DFT results

At the DFT (PBEsol) level, the band of the rock of CH3 bonded to C (mixed with the C-C stretch of CH3 bonded to C; the 3rd highest in wavenumber of 5 such; 6 modes per cell) at the reacting site after the step O-H* + Hf(OiPr)4 → O-Hf(OiPr)3* + iPrOH on (101)-oriented alpha-cristobalite SiO$_{2}$ with 4.9 Q3 Si-OH surface sites per nm² (in-plane cell area of 1.6 nm²) (remark: not checked against measurements; another conformer than in r2SCAN+rVV10; the product may have lower forms; rough, from few k-points) shows an infrared intensity (per cell, summed over both in-plane directions) of 25 km/mol.